Formula & Case & Theory & Remark & ΔE (separated reactants → product) [eV] \\
\hline
Si(111), with one F on each top Si atom & etch step (*Si)2SiF2 + H2O(g) → (*Si)SiF2(OH) + *SiH (H2O breaking the Si-Si back bond; once the site has reacted with 1 F2), 1.15 nm² cell & HSE06-D3(BJ)//r²SCAN+rVV10 & not checked against measurements; an adsorbed atom starts beneath the surface; other bonds change too & -0.74 \\